Calculations on As-site Se in Ag1 As2 In3 S2 (P-4m2) (sublattice concentration 1/8) with r2SCAN yield a calculated gap between the highest occupied and lowest unoccupied levels of 0.000 eV. Calculations on the (100) surface plane of Ir2 Mg2 Sr1 (I4/mmm) (10.9 Å thick film) with r2SCAN yield a surface energy per unit area of 1.31 J/m². Calculations on Ag2 As2 Ca1 Li2 (R-3m) with PBEsol yield a lowest zone-center optical phonon frequency (negative if imaginary) of 60.42 cm^-1. Calculations on a neutral Nb-site vacancy in Co1 Nb2 Rh1 (P4/mmm) (periodic cell with 32 atoms) with LDA yield a D(E) averaged from about 0.4 eV below to about 0.4 eV above E_F of 0.999 states/eV per atom. Calculations on a neutral W vacancy (next to 5 Mo and 3 W) in W4Mo3 (R3m) (28-atom cell) with r2SCAN+SOC yield a D(E) averaged from about 0.4 eV below to about 0.4 eV above E_F of 0.501 states/eV per atom. With PET-MAD-S 1.6 (machine-learned potential), we obtain for a neutral Zr-site vacancy in Ag1 Al2 Zr2 (P4/mbm) (relative to the pure elements, supercell of 40 atoms) a defect formation enthalpy ΔH_f of 2.99 eV. Calculations on Nb7 Ru1 Ta1 (Imm2) with BEEF-vdW yield a D(E) averaged from about 0.4 eV below to about 0.4 eV above E_F of 1.020 states/eV per atom. Calculations on Zn substituting for W in 2H-WS2 (P63/mmc) (1 in 8) with DD-RSH-CAM yield a highest spin moment of any atom of 0.359 μB. With PBEsol, we obtain for Zr-site Fe in S1 Zr1 (P4/nmm) (sublattice concentration 1/16) a D(E) averaged from about 0.4 eV below to about 0.4 eV above E_F of 0.563 states/eV per atom, a spin polarization ratio near the Fermi energy of -2.10 % and a highest spin moment of any atom of 0.907 μB. Calculations on Mo-site Al in Mo1 Te8 Ti1 W2 (P1) (sublattice concentration 1/4) with rVV10 yield a D(E) averaged from about 0.4 eV below to about 0.4 eV above E_F of 0.490 states/eV per atom. With r2SCAN+rVV10, we obtain for Cs2 Mn3 Te4 (Ibam) (remark: not the ground state) a highest spin moment of any atom of 4.588 μB. With WC, we obtain for Ca3 Pd2 Sr2 (P-1) a calculated E_g of 0.00 eV. With r2SCAN, we obtain for Sb-site P in As1 Ga4 N2 Sb1 (P-4m2) (sublattice concentration 1/4) (remark: doubtful) a substitution energy of -1.32 eV. With DD-RSH-CAM, we obtain for Se-site Te (6-fold site) in Ag1 Sc1 Se2 (R3m) (sublattice concentration 1/14) a calculated largest energy gap near the Fermi level of 1.996 eV and a calculated gap between the highest occupied and lowest unoccupied levels of 1.996 eV. With LDA, we obtain for SrPbZn2O2S2 (P3m1) a hole conductivity effective mass (directional harmonic mean) of 1.245 mₑ. Calculations on Fr4K2ICl5 (P-3m1) with PBEsol yield a calculated E_g of 3.37 eV. Calculations on a (110) thin film of Al1 Ir2 Zn1 (with a thickness of about 13 Å) with HSE06 yield a work function Φ of 4.90 eV. Calculations on a neutral interstitial Cu atom in O5 Ta1 V1 (Pmc2_1) (relative to the pure elements, supercell of 28 atoms) with HSE06 (remark: doubtful: it includes the strain energy of another functional's geometry) yield a defect formation enthalpy ΔH_f of 0.89 eV. Calculations on As2 Ba4 Cs3 Rb1 Sb2 (I4mm) with HSE06 yield a ΔE_f of -0.87 eV/atom. With MS-B86bl, we obtain for the (100) surface plane of Al1 Ga2 Zr1 (I-4m2) (5.8 Å thick film) a work function Φ of 3.91 eV. Calculations on a neutral Nb-site vacancy in D022 NbAl3 (periodic cell with 36 atoms) with optB86b-vdW yield a D(E) averaged from about 0.4 eV below to about 0.4 eV above E_F of 0.221 states/eV per atom. With MACE-MPA-0 (machine-learned potential), we obtain for Ir-site Co in Cr1 Fe4 Ir1 (F-43m) (sublattice concentration 1/4) a substitution energy of 0.85 eV. Calculations on the (001) surface plane of Co1 O3 Te1 (Pnma) (5.3 Å thick film) with HSE06 (remark: not the ground state) yield a calculated E_g of 3.38 eV. Calculations on a neutral H interstitial in TaNb2Mo5 (I4/mmm) (32-atom cell, from the pure elements) with r2SCAN+D3(BJ)-ATM yield a defect formation enthalpy ΔH_f of -0.07 eV.